Computed values

the gas-phase dissociation SiCl4(PMe3) → SiCl3(PMe3) + Cl
functional: r²SCAN-D4//ωB97X-D3(BJ)
remark: not checked against measurements
bond cleavage energy at 0 K: 4.03 eV

dissociation of BH2 into BH and H in the gas phase
functional: B2GP-PLYP-D3(BJ)//ωB97X-D3(BJ)
remark: not checked against measurements
bond cleavage energy at 0 K: 3.61 eV

gas-phase dissociation YCl2(NHMe) → YCl2 + NHMe
functional: PBE0-D3(BJ)//ωB97X-D3(BJ)
remark: not checked against measurements
bond cleavage energy at 0 K: 3.88 eV

dissociation of RuBr2(CO)2 into RuBr(CO)2 and Br in the gas phase
functional: PBE0-D3(BJ)//ωB97X-D3(BJ)
remark: not checked against measurements
bond cleavage energy at 0 K: 2.47 eV